With DFT-HSE06, we obtain for RbCdBiBr6 (P312) a computed bandgap energy of 4.39 eV.

Calculations on MgBi₂O₄ (C2/m, #12) (4.5 GPa) with DFT-HSE06 yield a mean atomic volume of 13.6 Å^3/atom.